the reaction Ru(EtCp)2(g) + 1/2 Si2H6(g) → RuSi(s) + 2 cyclo[C(CHCH3)CHCHCHCH](g) + 5/2 H2(g) | optB88-vdW//rev-vdW-DF2 (remark: this method missed its lab check, putting depositions too far uphill) | electronic reaction energy: 1.10 eV | reaction free energy with each gas at 1 bar (200 °C): -1.33 eV | reaction free energy with each gas at 1 bar (300 °C): -1.77 eV | reaction free energy with each gas at 1 bar (400 °C): -2.20 eV